Simulation summary

Task: estimate the HSE12 result for a (100) surface slab of SrMnSi (≈10-Å-thick layer with the outermost Sr substituted by La, indices in the ordered crystal's lattice basis).
Answer: magnetization M 1.02 μ_B/atom

Q: What does r²SCAN give for the (110) surface of Co4Cu in I4/m (11.7 Å film)?
A: The magnetization M is 1.50 μ_B/atom.